orthorhombic Ta₄NbAu intermetallic (Amm2, No. 38) | r²SCAN | average distance from Ta to its 8 nearest neighbors: 2.845 Å
orthorhombic Al₄Co₄Rh₂Ru₂Ta₃Ti (Fmm2, No. 42) | PBEsol | average distance from Ta to its 8 nearest neighbors: 2.604 Å